Calculations on Ti on Nb's site in ferroelectric LiNbO3 (R3c) with DD-RSH-CAM (remark: this charge state isn't settled) yield a distance from the Ti atom to its nearest neighbour, O (charge +3) of 1.75 Å, a displacement of the Ti atom from the lattice site (charge +3) of 0.66 Å, a distance from the Ti atom to its nearest neighbour, O (charge +2) of 1.77 Å, a displacement of the Ti atom from the lattice site (charge +2) of 0.61 Å, a distance from the Ti atom to its nearest neighbour, O (charge -1) of 1.83 Å and a displacement of the Ti atom from the lattice site (charge -1) of 0.03 Å. Calculations on a Ta adatom on bare AlN(10-10) with r2SCAN+rVV10 (remark: this method missed its lab check on metal adatoms) yield an adsorption energy from the free atom (negative if bound) of -4.665 eV. With rev-vdW-DF2, we obtain for an adlayer of acac on Si-terminated NiSi2(111) (1.54 nm² cell, acac: acetylacetonate) (remark: not checked against measurements) a mean formation energy per adsorbate (0.7 per nm², against CH4(g), H2O(g) and H2(g)) of 4.02 eV, a mean formation energy per adsorbate (1.3 per nm², against CH4(g), H2O(g) and H2(g)) of 4.03 eV, a mean formation energy per adsorbate (2.0 per nm², against CH4(g), H2O(g) and H2(g)) of 4.03 eV, a mean formation energy per adsorbate (2.6 per nm², against CH4(g), H2O(g) and H2(g)) of 4.06 eV, a mean formation energy per adsorbate (4.6 per nm², against CH4(g), H2O(g) and H2(g)) of 4.51 eV and a mean formation energy per adsorbate (5.2 per nm², against CH4(g), H2O(g) and H2(g)) of 4.79 eV. With a collision-limit estimate on r2SCAN-D4//PBE0-D3(BJ), we obtain for the gas-phase reaction AlCl3(C2H4) → AlCl3 + C2H4 (remark: not checked against measurements) a log10 of an upper bound on the high-pressure rate constant in s⁻¹ (200 °C) of 10.7, a log10 of an upper bound on the high-pressure rate constant in s⁻¹ (300 °C) of 11.7 and a log10 of an upper bound on the high-pressure rate constant in s⁻¹ (400 °C) of 12.5.